First-principles data

Formula  Space group  Method  n(589 nm) at 45° from the a axis  Index of refraction at 589 nm for light polarized almost perpendicular to the ac-plane  n at 589 nm along the indicatrix axis 39° from the crystallographic c axis
triclinic C₂₆H₃₂CaN₂O₁₄P₂  P-1  r²SCAN+rVV10 shifted to the HSE06 gap  1.56  1.82  1.94